P63/mmc Ti(10-11) on F-43m AlAs(110) / r2SCAN+rVV10 / shortest interfacial contact distance: 2.52 angstrom / interface dipole: -0.275 eV